First-principles data

Task: estimate the DFT (r2SCAN) result for vacancy-mediated migration of Zr in hexagonal tungsten carbide (WC) (P-6m2) (substituting for W, as a complex with a vacant W site) (remark: this method missed its lab check; may not be converged with the cell's size).
Answer: Q at fixed vacancy concentration 3.20 eV

Q: What does optB86b-vdW on r²SCAN geometries give for vacancy-mediated migration of Sc in tetragonal copper dialuminide (CuAl2) (I4/mcm) (substituting for Al, as a complex with a vacant Al site) (remark: the same calculation in r2SCAN missed its lab check; an upper bound)?
A: The Q at fixed vacancy concentration is 0.50 eV.

Task: estimate the optB86b-vdW on r²SCAN geometries result for vacancy-mediated migration of Cd in cubic rhodium aluminide (RhAl) (Pm-3m) (substituting for Rh, as a complex with a vacant Rh site) (remark: the same calculation in r2SCAN missed its lab check; may not be converged with the cell's size; an upper bound).
Answer: Q at fixed vacancy concentration 3.08 eV

Task: estimate the PBEsol on r²SCAN geometries result for vacancy-mediated migration of Na in tetragonal dititanium nitride (Ti2N) (P42/mnm) (substituting for Ti, as a complex with a vacant Ti site) (remark: the same calculation in r2SCAN missed its lab check).
Answer: Q at fixed vacancy concentration 2.01 eV

Q: What does RPBE on r²SCAN geometries give for vacancy-mediated migration of Nb in cubic ScAl (Pm-3m) (substituting for Sc, as a complex with a vacant Sc site) (remark: the same calculation in r2SCAN missed its lab check; the whole cell distorts, so it may depend on the cell's size)?
A: The Q at fixed vacancy concentration is 1.30 eV.

Task: estimate the PBEsol on r²SCAN geometries result for vacancy-mediated migration of Hf in orthorhombic iridium monosilicide (IrSi) (Pnma) (Ir sublattice, paired with V_Ir, lattice parameters b < a < c) (remark: the same calculation in r2SCAN missed its lab check).
Answer: Q at fixed vacancy concentration 2.67 eV

Task: estimate the optB86b-vdW on r²SCAN geometries result for Al migration by the vacancy mechanism in NbSi2 (P6222) (on Si's site, paired with a vacancy of Si) (remark: the same calculation in r2SCAN missed its lab check).
Answer: Q at fixed vacancy concentration 0.75 eV

Q: What does PBEsol on r²SCAN geometries give for vacancy-mediated migration of Mn in hexagonal Ti2AlN (P63/mmc) (substituting for Al, as a complex with a vacant Al site) (remark: the same calculation in r2SCAN missed its lab check)?
A: The Q at fixed vacancy concentration is 0.83 eV.

Q: What does PBEsol on r²SCAN geometries give for vacancy-mediated migration of Rh in cubic OsAl (Pm-3m) (substituting for Os, as a complex with a vacant Os site) (remark: the same calculation in r2SCAN missed its lab check)?
A: The Q at fixed vacancy concentration is 2.99 eV.

Q: What does PBEsol on r²SCAN geometries give for K migration by the vacancy mechanism in TiAl3 (I4/mmm) (on Al's site, paired with a vacancy of Al) (remark: the same calculation in r2SCAN missed its lab check)?
A: The Q at fixed vacancy concentration is 0.79 eV.

Task: estimate the RPBE on r²SCAN geometries result for vacancy-mediated migration of Bi in orthorhombic titanium monosilicide (TiSi) (Pnma) (replacing silicon, paired with a silicon vacancy, with b < c < a) (remark: the same calculation in r2SCAN missed its lab check; an upper bound).
Answer: Q at fixed vacancy concentration 2.21 eV

Task: estimate the DFT (r2SCAN) result for vacancy-mediated migration of Fe in tetragonal Ru2Al3 (I4/mmm) (substituting for Al, as a complex with a vacant Al site) (remark: this method missed its lab check; an upper bound).
Answer: Q at fixed vacancy concentration 0.83 eV

Task: estimate the PBEsol on r²SCAN geometries result for vacancy-mediated migration of Zn in cubic ruthenium monosilicide (RuSi) (Pm-3m) (substituting for Si, as a complex with a vacant Si site) (remark: the same calculation in r2SCAN missed its lab check; may not be converged with the cell's size).
Answer: Q at fixed vacancy concentration 2.21 eV

Q: What does PBEsol on r²SCAN geometries give for vacancy-mediated migration of Ag in orthorhombic dinickel silicide (Ni2Si) (Pnma) (Ni sublattice, paired with V_Ni, lattice parameters b < a < c) (remark: the same calculation in r2SCAN missed its lab check)?
A: The Q at fixed vacancy concentration is 1.08 eV.

Q: What does RPBE on r²SCAN geometries give for vacancy-mediated migration of Nb in orthorhombic rhodium silicide (RhSi) (Pnma) (Rh sublattice, paired with V_Rh, lattice parameters b < a < c) (remark: the same calculation in r2SCAN missed its lab check; may not be converged with the cell's size; an upper bound)?
A: The Q at fixed vacancy concentration is 2.23 eV.

Q: What does RPBE on r²SCAN geometries give for vacancy-mediated migration of Ti in hexagonal hafnium diboride (HfB2) (P6/mmm) (substituting for Hf, as a complex with a vacant Hf site) (remark: the same calculation in r2SCAN missed its lab check; may not be converged with the cell's size)?
A: The Q at fixed vacancy concentration is 6.02 eV.